SG4 gives a tetragonal MoIr8(100) slab in I4/mmm, no. 139 (12.2 Å film) a calculated band gap of 0.00 eV. PBEsol predicts that the (11-20) surface of TiTa6Nb2 in P-3m1 (4.6 Å film) has a calculated band gap of 0.00 eV. HSE06+D3 gives rhombohedral Bi2S2Te in R-3m, no. 166 a calculated band gap of 1.85 eV. HSE06 gives a tetragonal ZrIn3(100) slab in I4/mmm, no. 139 (10.6 Å film) a calculated band gap of 0.00 eV. PBEsol predicts that orthorhombic Cd3ZnS3Se in Pmm2, no. 25 has a calculated band gap of 0.92 eV. r2SCAN predicts that a rhombohedral CsLaTe2(11-20) slab in R-3m, no. 166 (14.1 Å film) has a calculated band gap of 1.86 eV. LDA predicts that Nb2SiSTe in P3m1 has a calculated band gap of 0.00 eV. r2SCAN+rVV10 gives a cubic RhGaSb(110) slab in F-43m, no. 216 (10.8 Å film) a calculated band gap of 0.00 eV.